DFT results

crystal, space group, theory, remark, maximum zone-center phonon frequency (no LO-TO splitting) [cm⁻¹]
CsMg2Cd2As3, "Pmmm, #47", r²SCAN, without LO-TO splitting, 267